Computed values

formula & space group & functional & vibrational Helmholtz free energy at 50 K [meV/atom] & vibrational Helmholtz free energy at 100 K [meV/atom] & vibrational Helmholtz free energy at 200 K [meV/atom] & vibrational Helmholtz free energy at 298 K [meV/atom] & vibrational Helmholtz free energy at 600 K [meV/atom] & vibrational Helmholtz free energy at 1000 K [meV/atom] \\
\hline
NaGdRe4O16·4H2O & P-4n2, #118 & DFT (r2SCAN) & 127 & 124 & 112 & 93 & 5 & -160 \\
Zr(AsO4)F & C2/m, #12 & DFT (r2SCAN) & 73 & 72 & 63 & 47 & -36 & -201 \\